crystal  space group  case  method  lowest zone-centre optic mode frequency (negative when imaginary) [cm^-1]
HfPtS4  P2/m, No. 10  -3.6% biaxial (100) strain at constant perpendicular cell length  PBE+D3(BJ)  -87.58
AgBiO2  R-3m, No. 166  -  PBE  -78.79